Simulation summary

Crystal & Symmetry & System & Theory & Remark & Result \\
\hline
vapor-phase elimination of atomic Cl from AlFCl$_2$ to give AlFCl & - & - & B2GP-PLYP-D3(BJ)//ωB97X-D3(BJ) & not checked against measurements & dissociation energy at 0 K 4.90 eV \\
SrTiO$_3$ (strontium titanate) & Pm$\bar{3}$m & cubic perovskite phase, pure shear stress on the (110) plane in the [001] direction & r2SCAN & not checked against measurements; in r2SCAN the structure is unstable, or nearly so, even before it's strained; another distortion may set in much earlier; earlier instabilities weren't tested & critical engineering shear strain at the stress peak 42 % \\
V_O defect in the interface region of SiO$_2$ on Si(110) & - & 0.2 Å inside amorphous SiO$_2$ from interface 1, site with 2 bonds to Si, E$_F$ set at E$_V$ of Si, exchange with O$_2$ molecules & HISS & one site in one model; not checked against measurements & formation energy of the defect with charge q = +1 6.25 eV; formation energy of the defect with charge q = 0 4.81 eV \\
wurtzite Al$_{0.75}$Sc$_{0.25}$N doped with Hf (6.25% of cation sites), charge-compensated by cation vacancies (2.08% of cation sites) & - & (0001) film, in-plane biaxial strain -1%, a single quasi-random Al$_{32}$Sc$_{12}$Hf$_3$N$_{48}$ configuration & LDA & the same calculation in r2SCAN+rVV10 missed its lab check & kt² 21.0 % \\
conversion of [Ti(OH)$_4$(H$_2$O)$_2$] to [TiO(CH$_4$N$_2$O)(OH)$_2$(H$_2$O)$_2$] in water with uptake of CH$_4$N$_2$O and release of H$_2$O & - & ligand, in any protonation state: urea & DLPNO-CCSD(T)/CBS//B3LYP-D4 plus ωB97M-V/SMD solvation with no outer waters & not checked against measurements, and ωB97M-V/SMD's mean absolute error on binding constants is 8.1 log units & log_10 K (25 °C) 5.8 \\
4H polytype of SiC (P6₃mc) with bismuth substituted for 2.78% of its silicon atoms (1.3×10²¹ dopants per cm³) & - & periodic array of neutral dopants, site beside 4 C (quasi-cubic), at the undoped r2SCAN lattice, site symmetry 3m & r2SCAN & not checked against measurements; another form is close in energy, and other methods may prefer it & relative c-axis expansion expected on cell optimization 0.707 %; relative change in lattice parameter perpendicular to c at zero stress 0.633 %; relative change in lattice parameter per unit dopant concentration 4.89 Å^3; calculated lattice-strain contribution to the doping-induced band gap change -0.003 eV \\
F on O's site in amorphous In-Ga-Zn oxide (In:Ga:Zn = 2:2:1) & - & at an O site originally bonded to In at 2.12 Å, Zn at 2.13 Å, In at 2.19 Å, In at 2.25 Å, Fermi level at the conduction band minimum, against ½F2 and ½O2 & DD-PBE0 & a learned potential made the glass; not checked against measurements; one site in one model; includes a lasting rearrangement of the glass & formation energy at charge -1 0.02 eV \\
amorphous Ga-Zn oxide (Ga:Zn = 5:1) & - & Ga atom (bonded to 5 O; 2.88 Å from the defect) at an O vacancy holding two H (charge 0; as two H on metals; the missing O was bonded to 2 Ga and 2 Zn; nearest metals Zn at 1.8 Å, Ga at 2.0 Å, Ga at 2.1 Å, Zn at 2.3 Å and Ga at 3.3 Å) & r2SCAN & such values missed their lab check; a learned potential made the glass & ⁷¹Ga QCC (C_Q) -20.8 MHz; EFG asymmetry parameter η 0.52 \\
amorphous indium gallium zinc oxide with an atomic ratio of In:Ga:Zn = 3:1:2 & - & O atom (bonded to 3 In and 1 Ga; to 2 In and 1 Ga without the defect; 2.72 Å from the defect) at an O vacancy holding one H (charge +1; as H on metal; the missing O was bonded to 4 In; nearest metals In at 2.0 Å, In at 2.3 Å, In at 2.4 Å, In at 2.4 Å and In at 3.4 Å) & LAK on r2SCAN geometries & such values missed their lab check; a learned potential made the glass; the structure isn't a minimum in HSE06; includes a lasting rearrangement of the glass; the sign means little, as η is near 1 & ¹⁷O quadrupole coupling constant (C_Q) -2.27 MHz \\
wurtzite-structure GaN & - & fully relaxed cell & LDA & - & lattice parameter a 3.153 Å; lattice constant c 5.141 Å \\
C–H activation step C5H6(a) → C5H5(a) + H(a) on the Si-terminated (111) facet of NiSi$_2$ & - & - & RPBE//rev-vdW-DF2 & - & activation energy from the adsorbed reactant 1.17 eV; transition-state energy referenced to the vapour-phase reactant 0.72 eV \\
SiCl4 adsorbed on hydroxylated monoclinic HfO2(-111), with 2.3 terminal OH, 2.3 bridging OH and 2.3 H2O per nm² & - & coverage 0.76 per nm², reacted: split into SiCl3 (on Hf and O) and Cl (unbound), 1 Si-Cl bond opened & HSE06-D3//r2SCAN+rVV10 & not checked against measurements; other products may be lower & reaction energy for chemisorption from the gas, with reaction at the surface (negative = exothermic) -2.82 eV \\
an isolated pair of neutral S and Co atoms & - & lowest electronic state found, head-on collision, by centre-of-mass energy & scalar-relativistic PBE0 & not checked against measurements & distance of closest approach at 1000 eV 0.4701 Å; distance of closest approach at 3000 eV 0.3151 Å \\
initially bare Si0.5Ge0.5(100), with buckled dimers (p(2×2)), after adsorbing 6.5 HCl per nm² & - & removal of one surface atom as SiCl3(g), 1.23 nm² cell & RPBE//r2SCAN+rVV10 & not checked against measurements; a rebuilt layer, which a real surface needn't reach; an upper bound; one random arrangement of the alloy & removal energy of the most easily removed site found, with surface species providing any ligands 1.88 eV \\
B adatom on the Si-terminated (10$\bar{1}$2) surface of TaSi$_2$ & - & - & rev-vdW-DF2 & this method missed its lab check & formation energy with BH$_3$(g) and H$_2$(g) as reference states -0.99 eV \\
near-interface O vacancy in a-Al$_2$O$_3$/β-Ga$_2$O$_3$($\bar{2}$01) & - & 6.0 Å into the β-Ga2O3 from interface 1, total charge +1, reaction: H in the O vacancy → the vacancy + H on a nearby anion & HSE06 & one path at one site in one model; not checked against measurements & forward activation energy 1.83 eV; reverse activation energy 0.75 eV; reaction energy, ΔE 1.09 eV \\
gaseous GaO2 & - & name: gallium dioxide & CCSD(T)//ωB97X-D3(BJ) & not checked against measurements; a ground state's spin is unsure & adiabatic ionization energy (AIE) 10.59 eV \\
hydroxylated α-Al$_2$O$_3$ (0001) facet with bridge-bonded OH at a surface concentration of 15.3/nm² & - & O atom (in C2H6AlO3; bonded to O and Al; accepting an H bond from O) of the adsorbed product of the step O-AlMe2* + O3 → O-AlMe(OOOMe)* (earlier: AlMe3 monomer binds at O-H and loses Me as CH4), adsorption density 0.73 nm⁻² & r2SCAN+rVV10 & the product may have lower forms & length of the O–O bond 1.43 Å; bond distance R(O–Al) 1.85 Å; H···acceptor distance of the hydrogen bond accepted from O 1.83 Å; Δz above the uppermost heavy atom of the adsorbate-free surface 2.2 Å \\
Te-doped anatase TiO$_2$ (2 Te replacing Ti per 8 f.u.) & - & SQS, no configurational averaging, zero stress, space group: P$\bar{1}$, axes: ideal anatase cell, a ≤ b & LDA & the same calculation in r2SCAN+rVV10 missed its lab check & ω$_{soft}$ (E ∥ a) 279 cm-1; soft-mode frequency along the b axis 137 cm-1; soft-mode frequency along the c axis 116 cm-1; relative contribution of the soft mode to the lattice dielectric constant along a 0.35; soft-mode share of the b-axis lattice permittivity 0.35; relative contribution of the soft mode to the lattice dielectric constant along c 0.21 \\
transition state of the gas-phase ligand exchange CoCp(CO)2 + AlH3 → CoH(CO)2 + AlH2Cp & - & singlet pathway, elementary step 2 of 2 & ωB97X-D3(BJ) & - & interatomic distance R(Co-C) for the bond cleaved during the reaction 2.24 Å; Mayer bond order of the Co–C bond broken in the reaction 0.72; interatomic distance R(Al-H) for the bond cleaved during the reaction 1.74 Å; Mayer bond order of the Al–H bond broken in the reaction 0.42; r(Co–H) for the bond made in the reaction 1.58 Å; Mayer bond order of the Co–H bond formed in the reaction 0.50 \\
p(2×2) asymmetric-dimer reconstruction of clean Si(100) & - & C atom (bonded to 3 H and N; one of 6 alike) of intact adsorbed Al(NMe2)3, adsorption density 0.85 nm⁻² & HSE06 ΔSCF on r2SCAN+rVV10 geometries & its lab check passed, but had no case like this & C 1s XPS peak position on a binding-energy scale zeroed at the adsorbate-free surface's vacuum level and calibrated with one measured line 290.86 eV \\
AlF/Rh(211) & - & - & optB88-vdW//rev-vdW-DF2 & the same calculation in rev-vdW-DF2 missed its lab check on binding energies & harmonic ΔG$_{ads}$ at 200 °C, 10 Pa -2.57 eV; harmonic ΔG$_{ads}$ at 300 °C, 10 Pa -2.34 eV; harmonic ΔG$_{ads}$ at 400 °C, 10 Pa -2.10 eV \\
gas-phase reaction BH2(iBu) → BH + isobutane & - & - & transition-state theory on PBE0-D3(BJ) & not checked against measurements & log10 of the high-pressure-limit rate constant in s⁻¹ at 200 °C -29.4; log10 of the high-pressure-limit rate constant in s⁻¹ at 300 °C -21.9; log10 of the high-pressure-limit rate constant in s⁻¹ at 400 °C -16.7 \\
gaseous GaH2(OEt) & - & name: ethoxodihydridogallium & binary-encounter-Bethe (BEB) theory on Hartree-Fock orbitals with an ωB97M-V threshold & not checked against measurements & peak value of the total electron ionisation cross-section Q$_{ion}$ 10.8 Å²; electron energy at the ionization cross section maximum 80 eV \\
gas-phase electron–CoI(CO) collision process yielding the Co(CO)⁺ fragment ion, a neutral I atom and 2 free electrons & - & - & CCSD(T)//ωB97X-D3(BJ) & not checked against measurements & thermodynamic threshold (T = 0 K) 10.35 eV \\
t-zirconia & - & Mn$_{i}$ & r2SCAN with HSE06 band edges & a lower state may be missing; less sure for a partly filled d or f shell; the host's gap may be too narrow & triple donor level (3+/2+) above E$_v$ 3.26 eV; triple donor level (3+/2+) below E$_c$ 2.45 eV; double donor level (2+/1+) above E$_v$ 3.89 eV; double donor level (2+/1+) below E$_c$ 1.82 eV; donor level (1+/0) above E$_v$ 4.22 eV; donor level (1+/0) below E$_c$ 1.49 eV \\
amorphous In-Ga-Zn oxide (In:Ga:Zn = 10:1:1) & - & Zn atom (bonded to 5 O at 1.91 to 2.43 Å), defect-free, quenched sample 2 & r2SCAN with semicore states & such values missed their lab check; a learned potential made the glass; the sign means little, as η is near 1 & ⁶⁷Zn quadrupole coupling constant (C_Q) 21.2 MHz \\
alpha-tin monoxide & - & vanadium substituting for tin & HSE06 & this method missed its lab check & sole stable charge state 0.00 e \\
Pd$_2$Si (palladium silicide) & P$\bar{6}$2m & one N atom captured by the Pd monovacancy, lowest-energy Pd site & r2SCAN+rVV10 on rescaled r2SCAN geometries & not checked against measurements & common logarithm of the vacancy content per matrix atom that puts half of the N in N–vacancy complexes at 100 °C -8.7; common logarithm of the vacancy content per matrix atom that puts half of the N in N–vacancy complexes at 400 °C -5.1; common logarithm of the vacancy content per matrix atom that puts half of the N in N–vacancy complexes at 800 °C -3.4 \\
fluorinated bixbyite Y2O3(111), with 9.3 F per nm² & - & surface Y atom (bonded to 3 O and 4 F; 1.2 Å below the surface's top heavy atom; one of 5 alike) & r2SCAN ΔSCF on r2SCAN+rVV10 geometries & its lab check passed, but had no case like this; one of several forms of this termination; less sure for a transition metal in a compound & Y 3d5/2 CLS relative to the substrate component 1.55 eV; Y 3d5/2 XPS shift due to initial-state effects, measured from the substrate's own peak 1.32 eV; final-state contribution to the Y 3d5/2 core-level shift relative to the substrate peak 0.23 eV \\
antipolar orthorhombic (Pbca) ZrO2 with Ti on 6.25% of the cation sites & - & clamped to the polar phase's (111) plane at 0% biaxial strain, in its own lowest orientation, one quasi-random Zr30Ti2O64 cell & r2SCAN & not checked against measurements & energy relative to the polar orthorhombic Pca2_1 film -2.7 meV per formula unit \\
amorphous In-Ga mixed oxide with a molar In-to-Ga ratio of 1:2 & - & Ga atom (bonded to 4 O; 3.87 Å from the defect) at an O vacancy holding one H (charge -1; as H on metal; the missing O was bonded to 2 In and 2 Ga; nearest metals Ga at 1.9 Å, Ga at 2.4 Å, In at 2.5 Å, In at 2.6 Å and In at 2.7 Å) & HSE06 on r2SCAN geometries & such values missed their lab check; a learned potential made the glass; metals trap two of the electrons, and in HSE06 such forms are almost never as stable as charge +1 & ⁷¹Ga QCC (C_Q) 15.9 MHz \\